Calculated properties

Mo(110), with half a layer of O in threefold hollows (2×1), N atom (bonded to 2 C, and to 2 Mo of the surface) of intact adsorbed imidazole, coverage 0.89 per nm² | r2SCAN on r2SCAN+rVV10 geometries (remark: at best metastable, as a reacted form is lower) | ground-state Bader charge of N -1.33 e | q_Bader(N) with the core hole (hole charge included) -1.23 e | core-hole-induced increase in the adsorbate's Bader electron count (overestimates CT) 0.67
β-silicon nitride, zinc replacing silicon, in the q = -2 charge state | r²SCAN | Bader charge of one N atom 3.4 Å from the defect center -2.33 e